Computed values

a-SiO$_2$ with a surface fluorine concentration of 4.1 at./nm², etch step (*O)2SiF2 + HF(g) → (*O)SiF3 + *OH (HF breaking the Si-O back bond), Si center, neighbors before reaction F (1.56 Å), F (1.58 Å), O (1.60 Å) and O (1.61 Å), scission of the 1.61 Å bond, 1.45 nm² cell | HSE06-D3(BJ)//r2SCAN+rVV10 with a CCSD(T) cluster correction (remark: r2SCAN+rVV10 missed its lab check on barriers; one patch of a glass that a learned potential made; one site of one small amorphous model; the surface is metastable, as it has a lower form) | intrinsic activation barrier (referenced to the adsorbed reactants) 1.18 eV | barrier height relative to the separated reactants 0.97 eV | energy barrier for the reverse reaction 1.28 eV | effective barrier (largest energy rise from an earlier to a later state along the pathway) 1.18 eV
otherwise clean Si(001) surface in its 2×1 reconstruction under +3.0% in-plane strain, reaction Cl* + H* → HCl(g) (recombinative desorption) at the two atoms of one dimer (Si-Cl and Si-H), cell cross-section 2.51 nm² parallel to the surface | RPBE//r2SCAN+rVV10 (remark: r2SCAN+rVV10 missed its lab check on barriers; a bare dimer is flat rather than buckled in some state; no saddle was found; on this stretched face a flat dimer may be lower) | reaction barrier 2.49 eV